{"compound": "Sc,Mo-codoped polar orthorhombic ZrO₂ (Pca2₁) with 12.5% Sc and 6.25% Mo on the cation sites", "system": "zero stress, single Zr₂₆Sc₄Mo₂O₆₄ SQS cell, homogeneous polarization switching with polar and spacer layers interchanged", "method": "r2SCAN+rVV10", "remark": "the band's highest image may be no saddle; another path to the same state is lower", "transition-state volume per cation [Å³]": 36.57, "computed band gap (at the transition state) [eV]": 2.61}
{"compound": "ZrO₂:Ba (Pca2₁, 6.25% cation-site substitution, 3.12% of O sites vacant for charge balance)", "system": "coherent with the (111) plane of the polar phase at -2% biaxial strain, in its own most stable orientation, one SQS supercell (Zr₃₀Ba₂O₆₂)", "method": "r2SCAN+rVV10", "average volume per cation [Å³]": 33.76, "in-plane film stress, averaged over the two in-plane directions (tensile > 0) [GPa]": -7.5}
{"compound": "La,Mo-codoped polar orthorhombic ZrO₂ (Pca2₁) with 6.25% La and 3.12% Mo on the cation sites", "system": "zero stress, single Zr₂₉La₂MoO₆₄ SQS cell, homogeneous polarization switching with polar and spacer layers interchanged", "method": "r2SCAN+rVV10", "transition-state volume per cation [Å³]": 34.77, "computed band gap (at the transition state) [eV]": 2.39}
{"compound": "ZrO₂ + 6.25 at.% Sn (cation basis), orthorhombic Pbca, antipolar", "system": "coherent with the (001) plane of the polar phase at -2% biaxial strain, in its own most stable orientation, one SQS supercell (Zr₃₀Sn₂O₆₄)", "method": "r2SCAN+rVV10", "average volume per cation [Å³]": 33.68, "in-plane film stress, averaged over the two in-plane directions (tensile > 0) [GPa]": 0.8}
{"compound": "Hf₀.₅Zr₀.₅O₂:La (Pca2₁, 12.5% cation-site substitution, 3.12% of O sites vacant for charge balance)", "system": "coherent with the (111) plane of the polar phase at 0% biaxial strain, in its own most stable orientation, one SQS supercell (Hf₁₄Zr₁₄La₄O₆₂)", "method": "r2SCAN+rVV10", "average volume per cation [Å³]": 34.94, "in-plane film stress, averaged over the two in-plane directions (tensile > 0) [GPa]": 0.7}
{"compound": "zinc and zirconium co-doped Al₀.₇₅Sc₀.₂₅N, rocksalt phase, at 4.17% and 4.17% of the cation sites, respectively", "system": "relaxed lattice parameters and positions (zero stress), one Al₃₂Sc₁₂Zr₂Zn₂N₄₈ SQS, no configurational averaging", "method": "r2SCAN+rVV10", "average volume per cation [Å³]": 18.67}
{"compound": "monoclinic P21/c Hf₀.₅Zr₀.₅O₂ co-doped with La (6.25%) and Ta (6.25%) on the cation sublattice", "system": "coherent with the (001) plane of the polar phase at +2% biaxial strain, in its own most stable orientation, one SQS supercell (Hf₁₄Zr₁₄La₂Ta₂O₆₄)", "method": "r2SCAN+rVV10", "average volume per cation [Å³]": 35.52, "in-plane film stress, averaged over the two in-plane directions (tensile > 0) [GPa]": 0.1}
{"compound": "polar orthorhombic (Pca21) HfO2 with Na on 6.25% of the cation sites and compensating vacancies on 4.69% of the O sites", "system": "stress-free, one quasi-random Hf30Na2O61 cell, lowest unconstrained path found for polarization reversal in 32 formula units", "method": "r2SCAN+rVV10", "transition-state volume per cation [Å³]": 33.38, "computed band gap (at the transition state) [eV]": 4.56}
{"compound": "antipolar orthorhombic (Pbca) HfO2 with Be on 3.12% of the cation sites and compensating vacancies on 1.56% of the O sites", "system": "clamped to the polar phase's (001) plane at -2% biaxial strain, in its own lowest orientation, one quasi-random Hf31BeO63 cell", "method": "r2SCAN+rVV10", "average volume per cation [Å³]": 32.96, "in-plane film stress, averaged over the two in-plane directions (tensile > 0) [GPa]": 1.2}
{"compound": "Y-doped antipolar orthorhombic Pbca ZrO₂ with 12.5% Y on the cation sites and 3.12% charge-compensating O vacancies on the O sites", "system": "coherent with the (001) plane of the polar phase at 0% biaxial strain, in its own most stable orientation, one SQS supercell (Zr₂₈Y₄O₆₂)", "method": "r2SCAN+rVV10", "average volume per cation [Å³]": 34.32, "in-plane film stress, averaged over the two in-plane directions (tensile > 0) [GPa]": -1.2}
{"compound": "antipolar orthorhombic (Pbca) HfO2 with Sc on 12.5% of the cation sites and compensating vacancies on 3.12% of the O sites", "system": "clamped to the polar phase's (111) plane at 0% biaxial strain, in its own lowest orientation, one quasi-random Hf28Sc4O62 cell", "method": "r2SCAN+rVV10", "average volume per cation [Å³]": 33.04, "in-plane film stress, averaged over the two in-plane directions (tensile > 0) [GPa]": 0.7}
{"compound": "HfO₂:Gd (Pca2₁, 6.25% cation-site substitution, 1.56% of O sites vacant for charge balance)", "system": "(111) thin film, in-plane biaxial strain -2%, one Hf₃₀Gd₂O₆₃ quasirandom supercell, homogeneous ferroelectric switching with the path passing through the tetragonal polymorph", "method": "r2SCAN+rVV10", "remark": "4f levels left out", "transition-state volume per cation [Å³]": 33.24, "computed band gap (at the transition state) [eV]": 4.19}
{"compound": "polar orthorhombic (Pca21) Hf₀.₅Zr₀.₅O₂ with Sn on 6.25% of the cation sites", "system": "(001) thin film, in-plane biaxial strain +2%, one Hf₁₅Zr₁₅Sn₂O₆₄ quasirandom supercell, homogeneous ferroelectric switching with the path passing through the tetragonal polymorph", "method": "r2SCAN+rVV10", "remark": "the tetragonal structure is no minimum here, so the path may pass by others", "transition-state volume per cation [Å³]": 34.60, "computed band gap (at the transition state) [eV]": 4.63}
{"compound": "La-doped antipolar orthorhombic Pbca ZrO₂ with 6.25% La on the cation sites and 1.56% charge-compensating O vacancies on the O sites", "system": "coherent with the (001) plane of the polar phase at -3% biaxial strain, in its own most stable orientation, one SQS supercell (Zr₃₀La₂O₆₃)", "method": "r2SCAN+rVV10", "average volume per cation [Å³]": 33.85, "in-plane film stress, averaged over the two in-plane directions (tensile > 0) [GPa]": -3.7}
{"compound": "orthorhombic antipolar ZrO₂ (space group No. 61, Pbca) containing lanthanum on 6.25% and tantalum on 6.25% of its cation sites", "system": "coherent with the (001) plane of the polar phase at 0% biaxial strain, in its own most stable orientation, one SQS supercell (Zr₂₈La₂Ta₂O₆₄)", "method": "r2SCAN+rVV10", "average volume per cation [Å³]": 34.16, "in-plane film stress, averaged over the two in-plane directions (tensile > 0) [GPa]": -0.1}
{"compound": "polar orthorhombic (Pca21) HfO2 with Sr on 3.12% of the cation sites and W on 3.12% of the cation sites", "system": "stress-free, one quasi-random Hf30SrWO64 cell, lowest unconstrained path found for polarization reversal in 32 formula units", "method": "r2SCAN+rVV10", "transition-state volume per cation [Å³]": 33.40, "computed band gap (at the transition state) [eV]": 3.28}
{"compound": "Mg,Mo-codoped polar orthorhombic HfO₂ (Pca2₁) with 6.25% Mg and 6.25% Mo on the cation sites", "system": "relaxed lattice parameters and positions (zero stress), one Hf₂₈Mg₂Mo₂O₆₄ SQS, no configurational averaging", "method": "r2SCAN+rVV10", "average volume per cation [Å³]": 32.84, "average polar anion displacement relative to the fluorite structure [Å]": 0.276}
{"compound": "oxygen-deficient, yttrium-doped HfO₂ in the polar Pca21 structure (compensating vacancies on 1.56% of O sites, dopants on 6.25% of cation sites and filling adjacent cation layers one by one along the c axis)", "system": "crossing pathway (O through the cation planes, via Pbcm), uniform ferroelectric switching in a Hf₃₀Y₂O₆₃ supercell at zero stress", "method": "r2SCAN+rVV10", "transition-state volume per cation [Å³]": 32.69, "computed band gap (at the transition state) [eV]": 3.60}
{"compound": "wurtzite AlN co-doped with Mg (12.5% of cation sites) and Ge (12.5% of cation sites)", "system": "unstressed, one Al₃₆Mg₆Ge₆N₄₈ SQS, +P to −P along the lowest unconstrained path located, 48 f.u. switched", "method": "r2SCAN+rVV10", "transition-state volume per cation [Å³]": 21.84, "c/a (TS)": 1.619, "computed band gap (at the transition state) [eV]": 2.82}
{"compound": "tetragonal (P42/nmc) HfO2 with La on 12.5% of the cation sites, Si on 6.25% of the cation sites and compensating vacancies on 3.12% of the O sites", "system": "stress-free, one quasi-random Hf26La4Si2O62 cell", "method": "r2SCAN+rVV10", "remark": "the tetragonal cell is distorted, and is tetragonal only on average", "average volume per cation [Å³]": 34.26}
{"compound": "wurtzite Al0.67Sc0.33N with P on 2.08% of the anion sites", "system": "stress-free, one quasi-random Al32Sc16PN47 cell, lowest unconstrained path found for polarization reversal in 48 formula units", "method": "r2SCAN+rVV10", "transition-state volume per cation [Å³]": 23.49, "c/a (TS)": 1.503, "computed band gap (at the transition state) [eV]": 2.85}
{"compound": "rock salt ZnO with Na on 25% of the cation sites and Sc on 25% of the cation sites", "system": "stress-free, one quasi-random Zn24Na12Sc12O48 cell", "method": "r2SCAN+rVV10", "average volume per cation [Å³]": 20.88}
{"compound": "wurtzite AlN co-doped with Ca (8.33% of cation sites) and Hf (8.33% of cation sites)", "system": "(0001) film, +2% biaxial strain, Al₄₀Ca₄Hf₄N₄₈ SQS cell, homogeneous polarization switching via the h-BN-like structure", "method": "r2SCAN+rVV10", "transition-state volume per cation [Å³]": 20.50, "c/a (TS)": 1.358, "computed band gap (at the transition state) [eV]": 2.20}
{"compound": "polar orthorhombic (Pca21) ZrO2 with Y on 6.25% of the cation sites and Cl on 3.12% of the anion sites", "system": "stress-free, one quasi-random Zr30Y2O62Cl2 cell, uniform polarization reversal with oxygen crossing the cation planes, through Pbcm", "method": "r2SCAN+rVV10", "transition-state volume per cation [Å³]": 34.11, "computed band gap (at the transition state) [eV]": 4.31}
{"compound": "polar orthorhombic (Pca21) HfO2 with Mg on 3.12% of the cation sites and Mo on 3.12% of the cation sites", "system": "stress-free, one quasi-random Hf30MgMoO64 cell", "method": "r2SCAN+rVV10", "average volume per cation [Å³]": 32.98, "average polar anion displacement relative to the fluorite structure [Å]": 0.282}
{"compound": "magnesium and tantalum co-doped GaN, rocksalt phase, at 4.17% and 2.08% of the cation sites, respectively", "system": "relaxed lattice parameters and positions (zero stress), one Ga₄₅Mg₂TaN₄₈ SQS, no configurational averaging", "method": "r2SCAN+rVV10", "average volume per cation [Å³]": 18.81}
{"compound": "Al- and Cl-doped o-Hf₀.₅Zr₀.₅O₂ (Pca2₁), Al on 6.25% of cation sites and Cl on 3.12% of anion sites", "system": "zero stress, single Hf₁₅Zr₁₅Al₂O₆₂Cl₂ SQS cell, homogeneous polarization switching with polar and spacer layers interchanged", "method": "r2SCAN+rVV10", "transition-state volume per cation [Å³]": 34.18, "computed band gap (at the transition state) [eV]": 4.42}
{"compound": "La,W-codoped polar orthorhombic Hf₀.₅Zr₀.₅O₂ (Pca2₁) with 12.5% La and 6.25% W on the cation sites", "system": "unstressed, one Hf₁₃Zr₁₃La₄W₂O₆₄ SQS, +P to −P along the lowest unconstrained path located, 32 f.u. switched", "method": "r2SCAN+rVV10", "transition-state volume per cation [Å³]": 35.28, "computed band gap (at the transition state) [eV]": 2.91}
{"compound": "polar orthorhombic (Pca21) Hf0.25Zr0.75O2 with Si on 6.25% of the cation sites", "system": "stress-free, one quasi-random Zr23Hf7Si2O64 cell, lowest unconstrained path found for polarization reversal in 32 formula units", "method": "r2SCAN+rVV10", "remark": "a more distorted form of the stress-free polar phase is lower", "transition-state volume per cation [Å³]": 33.61, "computed band gap (at the transition state) [eV]": 4.42}
{"compound": "polar orthorhombic (Pca21) Hf₀.₇₅Zr₀.₂₅O₂ with Ti on 6.25% of the cation sites", "system": "zero stress, single Hf₂₃Zr₇Ti₂O₆₄ SQS cell, homogeneous polarization switching with polar and spacer layers interchanged", "method": "r2SCAN+rVV10", "remark": "another path to the same state is lower", "transition-state volume per cation [Å³]": 35.06, "computed band gap (at the transition state) [eV]": 3.84}
{"compound": "HfO₂ in the tetragonal P42/nmc structure with Nd replacing 6.25% of the cations, charge-balanced by vacancies on 1.56% of the O sites", "system": "coherent with the (001) plane of the polar phase at 0% biaxial strain, in its own most stable orientation, one SQS supercell (Hf₃₀Nd₂O₆₃)", "method": "r2SCAN+rVV10", "remark": "the tetragonal cell is distorted, and is tetragonal only on average", "average volume per cation [Å³]": 33.81, "in-plane film stress, averaged over the two in-plane directions (tensile > 0) [GPa]": 2.0}
{"compound": "wurtzite AlN with Ca on 16.7% of the cation sites and Si on 16.7% of the cation sites", "system": "(0001) film at -3% biaxial strain, one quasi-random Al32Ca8Si8N48 cell, lowest unconstrained path found for polarization reversal in 48 formula units", "method": "r2SCAN+rVV10", "transition-state volume per cation [Å³]": 21.69, "c/a (TS)": 1.706, "computed band gap (at the transition state) [eV]": 2.99}